Computed values

AlInGaPSb2 [C2221] was studied in LDA, where its mixing enthalpy with respect to I-4m2 In2GaPSb2 and I-4m2 Al2GaPSb2 equals -3.201 meV per atom.